Simulation summary

## AgCu₇ [Cmmm], neutral silver-on-copper antisite (site 3 of 3), supercell of 32 atoms, under copper-rich conditions
r²SCAN results
E_form: -0.1 eV

## Sr3LaPt8 [Cm], neutral La-on-Sr antisite (next to 1 La, 12 Pt and 3 Sr), 36-atom cell, from the pure elements
PET-OMAD-S (machine-learned potential) results
E_form: -1.0 eV

## HgZn₆S₅Se₂ [R3m], neutral vacant zinc site (site 4 of 6), 42-atom supercell, referenced to the pure elements
PBEsol results
E_form: 3.8 eV

## Y₆In₅Ga [C2/m], neutral vacant yttrium site (next to 1 Ga, 7 In and 6 Y), 36-atom supercell, referenced to the pure elements
r²SCAN results
E_form: 1.4 eV

## Ti₃InS₆ [R-3], neutral vacant indium site, 40-atom supercell, referenced to the pure elements
rMS-RPBEl results
remark: doubtful: it includes the strain energy of another functional's geometry
E_form: 0.0 eV

## MgPd₇Sb₂As₂ [C2/m], neutral vacant palladium site (12-fold site), 48-atom supercell, referenced to the pure elements
r²SCAN+SOC results
remark: doubtful: it includes the strain energy of another functional's geometry
E_form: 1.5 eV

## ordered Ti₅Ge₁.₅Si₁.₅ [Amm2], neutral vacant silicon site (site 2 of 2), 32-atom supercell, referenced to the pure elements
PET-MAD-S 1.6 (machine-learned potential) results
E_form: 3.6 eV

## Sc₆As₃SeS₂ [C2/m], neutral vacant scandium site (next to 3 As and 3 S), 36-atom supercell, referenced to the pure elements
PBEsol results
E_form: 2.7 eV

## ordered Hg₀.₂₅Zn₀.₇₅Se₀.₂₅Te₀.₇₅ [Amm2], neutral vacant zinc site (next to 2 Se and 2 Te), 32-atom supercell, referenced to the pure elements
r²SCAN results
E_form: 2.0 eV

## Na2CdSnCl6 [R3], neutral Cd-on-Na antisite (site 2 of 2), 30-atom cell, from the pure elements
PBEsol results
E_form: 3.3 eV

## MnAuZn₂ [I-4m2], neutral vacant gold site, 32-atom supercell, referenced to the pure elements
PBEsol results
E_form: 1.7 eV

## BaCa₂ZnSe₄ [Cmcm], neutral calcium-on-zinc antisite, 32-atom supercell, referenced to the pure elements
r²SCAN+rVV10 results
E_form: -1.4 eV

## Sr₂Ir₄InSb₃ [P-4m2], neutral vacant antimony site (5-fold site), 40-atom supercell, referenced to the pure elements
LDA results
remark: doubtful: it includes the strain energy of another functional's geometry
E_form: 4.0 eV

## CaAuAl [Pnma], neutral vacant calcium site, 24-atom supercell, referenced to the pure elements
PBEsol results
E_form: 2.5 eV

## RuIn₂ [P4/mmm], neutral vacant ruthenium site, supercell of 24 atoms, under indium-rich conditions
r²SCAN results
E_form: 0.0 eV

## CuTi₄InSe₈ [I-4m2], neutral vacant selenium site (next to 1 Cu and 3 Ti), 28-atom supercell, referenced to the pure elements
PET-OMat-S (machine-learned potential) results
E_form: 3.3 eV